Task: estimate the TASK result for an N(Si)2 dangling-bond defect near the interfaces of Si₃N₄ with the polar faces of Al₀.₂₅Ga₀.₇₅N (Al₀.₂₅Ga₀.₇₅N(0001) metal face/a-Si₃N₄ interface 1, 2.8 Å into the Si₃N₄) (remark: one site in one model; one charge is only metastable; the glass itself may hold the carrier; the same calculation in HSE06 missed its lab check).
Answer: (+1/0) charge transition level above the VBM of Al₀.₂₅Ga₀.₇₅N 0.24 eV